Computed values

crystal  system  theory  remark  isotropic ¹⁷⁷Hf hyperfine coupling a [MHz]  axial ¹⁷⁷Hf hyperfine coupling b (A∥ = a + 2b) [MHz]
monoclinic HfO₂  nearest-neighbor V_O–S_O pair, charge -1, spin 1/2, on the O site with 3 Hf at a mean 2.08 Å and the O site with 3 Hf at a mean 2.08 Å, about C1 symmetry, nucleus: Hf with 7 O at 2.07 to 2.26 Å, 3.09 Å from the atom with the most spin  HSE  hardly checked against measurements for such a metal; this charge is never the stable one; the orbital term is left out, and may be large; the isotropic part lacks core polarization  -16.5  6.49